Calculated properties

Formula	Case	Method	Remark	Result
polar o-phase (Pca21) Hf0.5Zr0.5O2 (101) film with 6 layers of metal ions and vacuum on both sides	polar axis c, Hf and Zr in alternate planes, with 1 × (F⁻ added on the positive face and O replaced by F on the negative face) per 37 Å² cell	one-shot HSE06 on r2SCAN+rVV10 orbitals and geometries	not checked against measurements; the k-mesh can miss a band edge	electron affinity (from the bulk band edge, polarization's positive face) 2.31 eV; electron affinity (from the bulk band edge, polarization's negative face) 2.63 eV
polar o-phase (Pca21) ZrO2 (100) film with 6 layers of metal ions and vacuum on both sides	polar axis c, with 2 NH3 taken up on each face per 26 Å² cell	one-shot HSE06 on r2SCAN+rVV10 orbitals and geometries	not checked against measurements; the lowest empty level may be a vacuum state; sensitive to the arrangement of H; the k-mesh can miss a band edge	electron affinity (mean of both faces) 0.61 eV; calculated band gap (counting any surface states) 4.60 eV
5-cation-layer unsupported (010) slab of polar Pmn2_1 HfO2	indexed on a 3.4 × 5.1 × 3.8 Å cell, bare	r2SCAN+rVV10	not checked against measurements; the k-mesh can miss a band edge	electron affinity (from the bulk band edge, face with the higher vacuum level) 3.61 eV; electron affinity (from the bulk band edge, face with the lower vacuum level) 2.96 eV
anatase TiO2 (100) (bulk I41/amd, free-standing slab, 8 cation layers)	at +2% biaxial strain, bare	r2SCAN+rVV10	not checked against measurements; the k-mesh can miss a band edge	electron affinity (from the bulk band edge, mean of both faces) 4.84 eV
a free-standing (10-10) film of 6 cation layers cut from wurtzite (P63mc) ZnO	2×1 cell, with 3 H2O taken up on each face per 34 Å² cell	r2SCAN+rVV10	not checked against measurements; some molecules are loosely bound and turn easily; sensitive to the arrangement of H; the k-mesh can miss a band edge	electron affinity (from the bulk band edge, mean of both faces) 4.95 eV
freestanding AlN thin film with (10-10) orientation and 6 cation layers derived from the wurtzite structure (P63mc)	2×1 cell, with 2 H2O taken up on each face per 31 Å² cell	r2SCAN+rVV10	not checked against measurements; sensitive to the arrangement of H; the k-mesh can miss a band edge	electron affinity (from the bulk band edge, mean of both faces) 2.15 eV
a free-standing (0001) film of 4 cation layers cut from hexagonal (P-3m1) La2O3	indexed on a 3.9 × 3.9 × 6.1 Å cell, at +2% biaxial strain, bare	r2SCAN+rVV10	not checked against measurements; the k-mesh can miss a band edge	electron affinity (from the bulk band edge, mean of both faces) 1.17 eV
freestanding (100)-oriented cubic fluorite CeO2 (Fm-3m) film 8 cation layers thick	bare	r2SCAN+rVV10	not checked against measurements; the k-mesh can miss a band edge	electron affinity (from the bulk band edge, mean of both faces) 5.38 eV
a free-standing (01-12) film of 8 cation layers cut from α (corundum, R-3c) Al2O3	indexed on a 4.8 × 4.8 × 13.0 Å cell, with 1 NH3 taken up on each face per 24 Å² cell	r2SCAN+rVV10	not checked against measurements; sensitive to the arrangement of H; the k-mesh can miss a band edge	electron affinity (from the bulk band edge, mean of both faces) -2.45 eV